Simulation summary

formula  symmetry  system  theory  remark  ⁴⁷Ti Fermi contact term a_iso [MHz]  dipolar hyperfine constant T for ⁴⁷Ti (A∥ = a_iso + 2T) [MHz]
anatase TiO2  No. 141  point defect Fe_Ti, charge +2, spin 2, about Cs symmetry, nucleus: Ti with 6 O at 1.89 to 2.03 Å, 3.02 Å from the atom with the most spin  DD-PBE0 on HSE06 geometries  hardly checked against measurements for such a metal; a lower, rearranged state exists  -1.37  -0.23